Computed values

With r²SCAN+rVV10, we obtain for atomic S adsorbed on α-cristobalite SiO2(101) with 4.9 single silanols per nm² (0.61 adsorbates per nm²) (remark: at best metastable, as a reacted form is lower in r2SCAN+rVV10; a bond of the surface opens) a Bader net charge on the adsorbed molecule or its fragments of -0.15 e, a change in vacuum level on adsorption of 0.03 eV and an adsorbate magnetic moment, Hirshfeld spin analysis, magnitude of 0.00 μ_B.
With rev-vdW-DF2//r²SCAN+rVV10, we obtain for the reaction Ni* + 2 Cl* + 2 Htfac(g) → Ni vacancy + Ni(tfac)2(g) + 2 HCl(g) (tfac = trifluoroacetylacetonate) at a top Ni atom (originally bonded to 5 Cl) on NiCl2 (10-14) (periodic surface cell, 1.44 nm² in area) (remark: r2SCAN+rVV10 missed its lab check on which materials etch; another spin state is close in energy) an overall reaction energy per removed atom of 1.82 eV.
With rev-vdW-DF2 on r²SCAN+rVV10 geometries, we obtain for the reaction Hf-N + H2O → Hf-OH + H-N of one molecule with one Hf-N bond in vitreous Hf2Si2O5N2 (at one 2.17 Å bond picked as typical, with the attacked Hf bonded to 3 N and 5 O, and the leaving N to 1 Si and 3 Hf at angles of 90°, 109° and 125° to the bond) (remark: the same calculation in r2SCAN+rVV10 missed its lab check on reaction energies; a learned potential made the glass; other bonds change too; the search is unsure in glasses with a metal; the attacked bond doesn't fully break) an energy of reaction from the separated gas molecule and glass, negative when energetically favored of 0.49 eV.
With r2SCAN, we obtain for an In atom (bonded to 5 O; 3.62 Å from the defect) at an O vacancy holding two H (charge 0; as two H on metals; the missing O was bonded to 2 Ga and 1 Zn; nearest metals Zn at 1.8 Å, Ga at 2.0 Å, Ga at 2.2 Å, In at 3.6 Å and Zn at 3.7 Å) in amorphous InGaZnO4 (cooled at 270 K/ps) (remark: not checked against measurements; a learned potential made the glass; includes a lasting rearrangement of the glass; with the core hole its sign may differ) an initial-state In 1s core-level binding energy shift relative to the In average in the defect-free film of -0.05 eV and an In 1s binding energy shift in the initial-state approximation, relative to the same atom without the defect of -0.37 eV.
Calculations on layered hexagonal (held flat) Al0.75Sc0.25N with La on 8.33% of the cation sites (clamped to the wurtzite phase's (0001) plane at +1% biaxial strain, one quasi-random Al32Sc12La4N48 cell) with PBEsol (remark: not checked against measurements) yield a unit-cell parameter a of 3.330 Å and a lattice parameter c of 4.594 Å.
With r²SCAN on r²SCAN+rVV10 geometries, we obtain for an unsupported (001) thin film of brookite-phase TiO2 with 6 cation layers (top and bottom surfaces each with 5 H2O added per 50 Å², Miller indices of the 9.2 × 5.4 × 5.1 Å cell) (remark: the same calculation in r2SCAN+rVV10 missed its lab check) a specific surface energy (mean of both faces, relative to the crystal and free H2O at 0 K) of -0.4 J m-2 and an integral adsorption energy per H2O, starting from the uncovered film (negative for exothermic uptake) of -0.992 eV.
Calculations on the C-H interstitial pair in copper dialuminide (CuAl2) (I4/mcm) (θ-phase structure, supercell of 96 sites, pair separation 2.95 Å, no shared host neighbors, C with 4 Al neighbors, H with 2 Al neighbors) with r2SCAN (remark: not checked against measurements) yield an E_b (positive if bound) of 0.152 eV.
Calculations on an O atom (bonded to 4 In; 2.83 Å from the defect) at an O vacancy holding one H (charge +1; as H on metal; the missing O was bonded to 4 In; nearest metals In at 2.0 Å, In at 2.1 Å, In at 2.2 Å, In at 2.8 Å and In at 3.7 Å) in amorphous indium gallium zinc oxide with an atomic ratio of In:Ga:Zn = 4:1:1 with HSE06 on r²SCAN geometries (remark: such values missed their lab check; a learned potential made the glass) yield an oxygen-17 quadrupolar coupling C_Q of 1.53 MHz.